Calculated properties

MACE-MPA-0 (machine-learned potential) gives SrTaSb2 (space group R-3m, no. 166) (remark: without LO-TO splitting) a highest Γ-point phonon frequency of 148 1/cm. PBEsol predicts that NbCrMo2C2N2 (space group P-3m1, no. 164) has an average DOS within approximately ±0.4 eV of the Fermi level of 0.401 states/eV per atom.